PBEsol on HSE06 geometries gives a Si vacancy (charge -2; 0.7 Å into the 4H-SiC from the interface; nearest its centre are C at 0.7 Å, Si at 1.3 Å and C at 1.7 Å) in a stack of SiO2 on (11-20) 4H-SiC (remark: atoms' shifts narrowly missed their lab check; one small model of the interface; atoms move off their sites; not converged with the cell's size) an initial-state C 1s binding-energy shift caused by the defect (one atom 0.7 Å from the defect's centre) of -0.58 eV, an initial-state Si 2p binding-energy shift caused by the defect (one atom 1.3 Å from the defect's centre) of -0.64 eV, an initial-state C 1s binding-energy shift caused by the defect (one atom 1.7 Å from the defect's centre) of 0.07 eV, an initial-state C 1s binding-energy shift caused by the defect (one atom 1.8 Å from the defect's centre) of -0.09 eV, an initial-state O 1s binding-energy shift caused by the defect (one atom 2.1 Å from the defect's centre) of -1.10 eV and an initial-state O 1s binding-energy shift caused by the defect (one atom 2.6 Å from the defect's centre, the lower in value of 2 sorts there) of -1.38 eV.